Calculated properties

Calculations on CH2OH adsorbed on F-precovered Ir(111) with 13.6 F atoms per nm² (surface cell area 1.03 nm²) with r²SCAN+rVV10//rev-vdW-DF2 (remark: the same calculation in rev-vdW-DF2 missed its lab check on clean surfaces) yield an energy of formation from CH4(g), H2O(g) and H2(g) of -0.55 eV and an adsorption energy relative to that on the clean surface (positive = destabilized) of -1.23 eV. With optB88-vdW//rev-vdW-DF2, we obtain for H atom adsorbed on Mo(110) at an O precoverage of 9.1 nm⁻² (surface cell area 1.75 nm²) (remark: the same calculation in rev-vdW-DF2 missed its lab check on clean surfaces) a reaction energy of formation from gaseous H2 of -0.50 eV.